DFT results

* an intermediate of the gas-phase ligand exchange IrCl3 + SiH2Cl2 → IrHCl2 + SiHCl3, triplet, whose only reacting bonds are the old Ir-Cl and the new Ir-H: ωB97X-D3(BJ) Si-Cl distance (bond that the reaction forms) 3.07 Å, Si-Cl Mayer bond order (bond that the reaction forms) 0.10